Simulation summary

compound, symmetry, method, V/N [Å^3/atom]
ordered AlSb0.25P0.75, "P2_1, No. 4", GFN1-xTB (tight binding), 20.1
O6 Ru1 Sr2 Zn1, "C2/m, No. 12", DFT (PBEsol), 12.1